Task: estimate the RPBE result for the (010) surface of NiIrO4 in Cmmm.
Answer: E_ads(H) from RPBE -1.43 eV, RPBE-calculated adsorption energy E_ads for CH3 -0.18 eV and energy of adsorption of H minus that of CH3 using the Hammer–Hansen–Nørskov revised PBE (RPBE) functional -1.25 eV

Task: estimate the RPBE result for the (111) surface plane of UFeIr2 in P4/mmm.
Answer: E_ads(H) from RPBE -0.48 eV, E_ads(O) from RPBE -0.95 eV and RPBE adsorption energy of H relative to that of O 0.47 eV